Computed values

- NbSCl (P3̄m1, no. 164): HSE06+D3 calculated Eg^dir 1.22 eV, density 4.88 g cm⁻³
- Na4YNbO6 (C2), neutral Nb vacancy: DFT (PBEsol) net moment change per monovacancy (ΔM_vac) 1 Bohr magnetons
- TlSbO₂ (C2/c, no. 15): derived from HSE06, and from the study of doping limits (r²SCAN+rVV10, against HSE06's band edges) energy difference between the n-type and p-type doping limits 1.38 eV
- HgAl₄ (Cmcm, no. 63): DFT (r2SCAN) magnetization M 0.0 μB per atom
- Dy₂MgHfO₆ (P2₁/c, no. 14): a fit to the RPA's screening (on r²SCAN's bands) range-separation parameter μ 1.44 Å⁻¹
- Y₂Al₂C₃ (C2/m, no. 12): DFT (r2SCAN) density 4.35 g cm⁻³, energy relative to the most stable decomposition products 72 meV atom⁻¹, energy of cohesion 5.88 eV atom⁻¹
- RbK₂TmV₂O₈ (P3̄m1, no. 164): DFT (r2SCAN) enthalpy of formation -2.8 eV atom⁻¹
- ZnGe₂S₂Br₂ (Pm, no. 6): DFT (r2SCAN) magnetization M 0.0 μB per atom